DFT results

| formula | symmetry | case | functional | remark | result |
|---|---|---|---|---|---|
| hexagonal Ti$_{3}$ZnN | P6$_{3}$/mmc, No. 194 | substitutional O on the N site, 1/6 substitution | HSE | - | energy of substitution -1.50 eV |
| tetragonal Sr$_{2}$MgIr$_{3}$Sb$_{4}$ | P-4m2, No. 115 | - | r²SCAN | - | lattice constant a 4.597 Å; lattice constant c 10.94 Å |
| monoclinic Ni$_{3}$AgSn$_{3}$ | Cm, No. 8 | - | PET-OMat-S (machine-learned potential) | without LO-TO splitting | highest phonon wavenumber at q = 0 (without LO–TO splitting) 237 cm^-1 |
| orthorhombic ordered Ge$_{0.25}$Si$_{0.75}$ | Pmmn, No. 59 | neutral vacancy on the Si sublattice (next to 1 Ge and 3 Si), silicon-rich, 32 atoms/cell | HSE | doubtful: it includes the strain energy of another functional's geometry | formation energy E$_{f}$ 4.33 eV |
| rhombohedral Mn$_{3}$Fe$_{3}$Co | R3m, No. 160 | - | PET-OMat-S (machine-learned potential) | not the ground state | C44 74.95 GPa; Poisson's ratio (Voigt–Reuss–Hill average) 0.088; aggregate compressional wave velocity V$_{P}$ 4.607 km/s; speed of sound (shear waves, polycrystal) 3.096 km/s; θ$_{D}$^el 459.3 K |
| orthorhombic BaSrAl$_{4}$Ge$_{4}$ | Cmmm, No. 65 | - | PET-MAD-S 1.6 (machine-learned potential) | doubtful: it relaxed to a cell whose proportions differ from the given one's by over 8% | θ$_{D}$^el 255.9 K |
| tetragonal LuFe$_{2}$Si$_{2}$ | I4/mmm, No. 139 | (100)-oriented surface, 7.7-Å-thick slab | PBEsol+DMFT | - | max. long-lived d moment (PM state) 1.371 Bohr magnetons; largest instantaneous d-shell magnetic moment 2.044 Bohr magnetons; quasi-particle mass in units of the bare band mass 2.434 |
| hexagonal V$_{5}$Cr | P6$_{3}$/mmc, No. 194 | (10-10)-oriented surface, 12.8-Å-thick slab | LDA | - | workfunction 3.99 eV |
| tetragonal MoIr$_{5}$Al$_{4}$ | P4/mmm, No. 123 | neutral vacancy on the Ir sublattice (site 3 of 3), 40 atoms/cell | HSE | - | electronic density of states near the Fermi level (within about 0.4 eV) 0.165 states/eV per atom |
| trigonal ordered Hf$_{0.625}$Zr$_{0.375}$C | P3m1, No. 156 | substitutional vanadium on the Zr site (site 2 of 3), 1/9 substitution | r²SCAN | - | energy of substitution 1.75 eV |
| tetragonal NaLiMnI$_{4}$ | I-4, No. 82 | - | LDA | - | net magnetization 0.71 Bohr magnetons per atom |
| triclinic ZrTi$_{2}$VS$_{8}$ | P-1, No. 2 | neutral vacancy on the S sublattice (site 3 of 4), 36-atom supercell, referenced to the pure elements | HSE | doubtful: it includes the strain energy of another functional's geometry | formation energy E$_{f}$ 0.57 eV |